[r²SCAN] strontium palladium oxide Sr2PdO4 (space group I4/mmm, tetragonal): DOS(E_F) = 0.38 per eV per atom
[r²SCAN] RuRhAl2 intermetallic (space group P4/mmm, tetragonal): DOS(E_F) = 0.36 per eV per atom
[r²SCAN] Ba2SrB18 (space group P4/mmm): DOS(E_F) = 0.010 per eV per atom
[r²SCAN] NbCoB (space group Pnma): DOS(E_F) = 0.67 per eV per atom
[r²SCAN] Ti2FeNiPt2Ga2 (space group P-4m2): DOS(E_F) = 0.48 per eV per atom
[r²SCAN] lanthanum palladium silicide La3PdSi3 (space group C2/m, monoclinic): DOS(E_F) = 0.31 per eV per atom
[r²SCAN] Fe3Se8 (space group R-3): DOS(E_F) = 0.35 per eV per atom
[r²SCAN] Ta2Ni3Pt4 intermetallic (space group C2/m, monoclinic): DOS(E_F) = 0.60 per eV per atom